Q: What does r2SCAN meta-GGA give for a Br-for-S substitution (site 2 of 3) in wurtzite-stannite CZGeS (1 in 16)?
A: The calculated HOMO-LUMO gap is 0.339 eV.

Q: What does r2SCAN meta-GGA give for Ti3Fe5RuSiGe2 [Cm]?
A: The E_form is -0.43 eV atom⁻¹.

Q: What does r2SCAN meta-GGA give for Mg3In2Ga [Cmmm, orthorhombic]?
A: The density of states within about 0.4 eV of the Fermi energy is 0.344 states/eV per atom.

Task: estimate the GGA-PBEsol result for a (0001) slab of Pt2In3 [P-3m1, trigonal] (5.5 Å film) (remark: doubtful).
Answer: vacuum work function 4.33 eV